At the PBEsol level, Mg segregated at the Σ5 (210)[001] symmetric tilt grain boundary in fcc Al (areal solute density 1/0.89 nm⁻²) (remark: the same calculation in r2SCAN missed its lab check) shows a solute binding energy at the most stable site relative to a substitutional site in bulk Al, negative if bound of -0.33 eV.